[r2SCAN+SOC] La2AgC in No. 166, keeping the Y2AgC lattice: near-Fermi-level density of states (DOS, window half-width ≈ 0.2 eV) = 0.700 states/eV per atom, Fermi-surface average of vF = 3.059 10⁵ m/s
[rev-vdW-DF2] LaLi2InO4 in No. 164: electron effective mass m* = 0.38 m0
[SevenNet-l3i5 (machine-learned potential)] Ta5Mn in No. 123: G_VRH = 35.90 GPa, aggregate Young's modulus Y (VRH) = 102.0 GPa, C11 = 275.6 GPa, C12 = 185.7 GPa, C13 = 187.3 GPa, C33 = 257.0 GPa
[DFT-r2SCAN] YNiGa in P63/mmc: bulk modulus K = 94 GPa
[PET-OMAD-S (machine-learned potential)] Ag2PbSiS2Se2 in No. 42: frequency of the lowest Γ-point optical mode (negative values denote imaginary frequencies) = 18.65 cm-1
[DFT (LDA)] Au3Pt in I4/mmm: average volume per atom = 16 Å3/atom
[DFT-r2SCAN] InAl2P3 in No. 119, +3% axial strain along [001] at fixed cross-section: strain energy = 7.400 meV/atom, longitudinal stress in uniaxial tension (+) or compression (−) = 3.575 GPa
[DFT-r2SCAN] Rb5AuO2Te in No. 123: frequency of the lowest Γ-point optical mode (negative values denote imaginary frequencies) = 45.28 cm-1
[DFT-PBEsol] InAlO3 in R3m: static k value = 10
[PET-OMAD-S (machine-learned potential)] Sc4Ga3Si5 in No. 8: transverse elastic wave velocity in the polycrystal = 3.331 km s⁻¹, Debye temperature from elastic constants = 430.4 K
[PET-OMat-S (machine-learned potential)] Hf3Zn in No. 221 (remark: without LO-TO splitting): highest-frequency Γ mode without LO–TO splitting = 152 cm-1
[HSEsol] Zr2Cd in No. 139: near-Fermi-level density of states (DOS, window half-width ≈ 0.2 eV) = 0.593 states/eV per atom, Fermi-surface average of vF = 4.042 10⁵ m/s